Calculated properties

With DFT-r2SCAN, we obtain for a (011̄2)-oriented surface of delafossite-type CuTaN₂ (terminated by N over CuTa, from the bulk band edges) a CBM depth below vacuum of 4.3 eV.